Simulation summary

Ba2TaSnO6 (space group P4/mmm) / LAK (remark: doubtful: it includes the strain energy of another functional's geometry) / E_f -2.87 eV per atom
monoclinic Pt2Cu3Au3 (space group Pm, #6), Pm ordering, 43% unlike pairs / TM (remark: doubtful: it includes the strain energy of another functional's geometry) / E_f 0.00 eV per atom
Mg2Hg3S4Se (space group Imm2) / PET-OMAD-S (machine-learned potential) / E_f -0.65 eV per atom
CaCo5 (space group P6/mmm) / PET-OMat-S (machine-learned potential) / E_f 0.09 eV per atom
monoclinic BaPbTi2O6 (space group Cm, #8) / DFT (PBEsol) (remark: doubtful: it relaxed to a cell whose proportions differ from the given one's by over 8%) / E_f -2.77 eV per atom
trigonal In2O (space group P-3m1, #164) / RPA@r²SCAN / E_f -0.73 eV per atom
orthorhombic V2WRu3Si3 (space group Amm2, #38) / DFT (PBEsol) / E_f -0.42 eV per atom
tetragonal TiTaNiGe5 (space group P4/mmm, #123) / vdW-DF (remark: doubtful: it includes the strain energy of another functional's geometry) / E_f 0.22 eV per atom